compound	space group	functional	remark	result
Na2AuSbS4	I-42m	r2SCAN	-	net spin moment 0.0 Bohr magnetons per atom
Na2HfS3	C2/m	r2SCAN+rVV10	-	ρ_calc 4.35 g/cm^3; E_hull (compound itself excluded from the hull) -187 meV per atom; cohesive energy per atom 4.76 eV per atom
stannane	I4/mmm	rev-vdW-DF2	-	average volume per atom 12 Å³/atom
BeV2O4	Pnma	r2SCAN	the magnetic order is undecided	net spin moment 0.6 Bohr magnetons per atom
FeGe2SbO8	Pm	r2SCAN+U	-	net spin moment 0.0 Bohr magnetons per atom
MgTi(BO3)2	R-3	r2SCAN	-	average volume per atom 9 Å³/atom
CsKYTaO5	P4/n	r2SCAN	-	formation enthalpy -2.9 eV per atom
zinc dichromate	I-4	r2SCAN+U	-	ρ_calc 1.79 g/cm^3; E_hull (compound itself excluded from the hull) 93 meV per atom